Computed values

intermetallic ScTi₂Al (No. 63) by r²SCAN → free-carrier plasma frequency 1.69 eV, RMS Fermi velocity 1.68 ×10⁵ m/s, ρ·λ 31.4 ×10⁻¹⁶ Ω m², smallest principal plasma frequency 1.62 eV, maximum Drude plasma frequency 1.76 eV, ρλ along the most favorable axis 29.8 ×10⁻¹⁶ Ω m²
intermetallic Ni₄Pt (No. 74) by r²SCAN → free-carrier plasma frequency 4.93 eV, RMS Fermi velocity 3.09 ×10⁵ m/s, ρ·λ 9.04 ×10⁻¹⁶ Ω m², smallest principal plasma frequency 4.54 eV, maximum Drude plasma frequency 5.57 eV, ρλ along the most favorable axis 7.13 ×10⁻¹⁶ Ω m²